Simulation summary

formula & theory & remark & energy change on segregation from the lowest-energy site in bulk W (negative if energetically favourable) [eV] \\
\hline
F diffusion along the Σ11 (332)[1-10] symmetric tilt grain boundary in bcc W & r2SCAN & this method missed its lab check & -3.09 \\